non-crystalline Ga-Zn oxide of metal composition Ga:Zn = 2:1, Ga atom (neighbours O at 1.90, 1.98, 2.00 and 2.04 Å; H at 1.57 Å; nearest metal Ga at 2.89 Å; 1.57 Å from the defect) at interstitial H (charge -1; as H on metal; nearest metals Ga at 1.6 Å, Ga at 2.5 Å, Ga at 2.9 Å, Ga at 3.0 Å and Ga at 3.2 Å) by r2SCAN ΔSCF (remark: not checked against measurements; a learned potential made the glass; usually not the lowest form at this charge; without the cell's charged background, about 0.2 eV higher per unit of positive charge) → Ga 2p core-level binding energy shift relative to the Ga average in the defect-free film -0.24 eV
gaseous Mo(O)Me, name: methyloxomolybdenum by binary-encounter-Bethe (BEB) theory on G0W0 levels//ωB97X-D3(BJ) (remark: not checked against measurements) → total ionization cross section at an incident electron energy of 8 eV 0.0244 Å², total ionization cross section at an incident electron energy of 10 eV 0.361 Å², total ionization cross section at an incident electron energy of 12 eV 1.00 Å², total ionization cross section at an incident electron energy of 15 eV 2.33 Å², total ionization cross section at an incident electron energy of 20 eV 4.73 Å², total ionization cross section at an incident electron energy of 30 eV 7.76 Å²
NH2 on F-precovered Ir(211) (12.8 F/nm²), supercell area of 1.09 nm² by optB88-vdW//rev-vdW-DF2 (remark: the same calculation in rev-vdW-DF2 missed its lab check on clean surfaces; the layer rearranges into a higher form than its reference, and a lower one may exist) → formation energy ΔE_f with respect to gaseous NH3 and H2 -0.85 eV, coverage-induced change in adsorption energy from the clean surface (positive if weaker) 0.44 eV
Pt thermal ALD on Pt(111) with PtF6 as the precursor and HCHO as the co-reactant, doses: 10 Pa for 2 s then 100 Pa for 10 s, with 5 s purges by a mean-field microkinetic model on optB88-vdW//rev-vdW-DF2 (worse than guessing on published processes) (remark: this model missed its lab check; etching; that may be false, as this functional puts deposition too far uphill) → net Pt gain per ALD cycle at a substrate temperature of 300 °C -0.16 atoms/nm², net Pt gain per ALD cycle at a substrate temperature of 400 °C -0.71 atoms/nm²